monoclinic HfO2 (space group P21/c), interstitial Au, charge 0, spin 1/2, about C1 symmetry, nucleus: O with 4 Hf at 2.06 to 2.46 Å and 1 Au at 2.35 Å, 2.35 Å from the atom with the most spin | hybrid DFT (HSE06) (remark: this charge is never the stable one) | ¹⁷O HFC principal value Aii (lowest in magnitude) -50.8 MHz | principal component of A(¹⁷O) with the second-largest magnitude -51.0 MHz | ¹⁷O principal hyperfine coupling constant (largest in magnitude) -87.7 MHz | core contribution to the ¹⁷O Fermi contact term 9.68 MHz
GaInO4Zn (space group P2/m), defect pair of a substitutional N impurity at the O site and a substitutional Sn impurity at the Ga site, Ga and Zn ordered in rows, charge +1, spin 1/2, on the O site with 2 Ga and 2 Zn at a mean 2.03 Å, about C1 symmetry, nucleus: O with 1 Zn at 1.99 Å and 3 In at 2.16 to 2.17 Å, 2.89 Å from the atom with the most spin | hybrid DFT (HSE06) | ¹⁷O HFC principal value Aii (lowest in magnitude) -4.13 MHz | principal component of A(¹⁷O) with the second-largest magnitude -4.26 MHz | ¹⁷O principal hyperfine coupling constant (largest in magnitude) -20.4 MHz | core contribution to the ¹⁷O Fermi contact term 4.34 MHz
alpha-quartz O2Si (space group P3_221), substitutional Sn impurity at the Si site, charge -1, spin 1/2, about C1 symmetry, nucleus: O with 1 Si at 1.58 Å and 1 Sn at 1.98 Å, 1.98 Å from the atom with the most spin | hybrid DFT (HSE06) (remark: a lower, rearranged state exists) | ¹⁷O HFC principal value Aii (lowest in magnitude) -39.8 MHz | principal component of A(¹⁷O) with the second-largest magnitude -40.0 MHz | ¹⁷O principal hyperfine coupling constant (largest in magnitude) -58.7 MHz | core contribution to the ¹⁷O Fermi contact term 4.07 MHz
alpha-Al2O3 (space group R-3c), vacancy of O next to a vacancy of O, charge -1, spin 1/2, about Ci symmetry, nucleus: O with 4 Al at 1.85 to 2.01 Å, 3.2 Å from the atom with the most spin, mean of 2 alike | hybrid DFT (HSE06) | ¹⁷O HFC principal value Aii (lowest in magnitude) -27.4 MHz | principal component of A(¹⁷O) with the second-largest magnitude -27.4 MHz | ¹⁷O principal hyperfine coupling constant (largest in magnitude) -37.3 MHz | core contribution to the ¹⁷O Fermi contact term 2.11 MHz